We ran r2SCAN+D3(BJ) on TaNbSe in P4mm and found that its density of states within about 0.2 eV of the Fermi energy is 0.563 states/eV per atom.